Compound & Symmetry & System & Theory & Remark & Result \\
\hline
LaPtGe & #109 & r²SCAN geometry & r2SCAN + Boltzmann transport with a constant relaxation time & this method missed its lab check on Hall coefficients for a constant mean free path & ordinary RH at 295 K (H ∥ a, low-field limit, negative if electron-like) 4.73 ×10⁻¹⁰ m³/C; low-field ordinary Hall coeff. (295 K, B ∥ c, n-type negative) -0.066 ×10⁻¹⁰ m³/C; directional mean of the ordinary Hall coefficient for ωcτ ≪ 1 at 295 K (RH < 0 for electrons) 3.13 ×10⁻¹⁰ m³/C \\
Ni3Te2 & #11 & at the r2SCAN equilibrium geometry, lattice constants ordered b < a < c & HSE06 + Boltzmann transport with a constant mean free path & the same calculation in r2SCAN missed its lab check; a component's sign depends on the scattering that is assumed & directional mean of the ordinary Hall coefficient for ωcτ ≪ 1 at 295 K (RH < 0 for electrons) 1.31 ×10⁻¹⁰ m³/C \\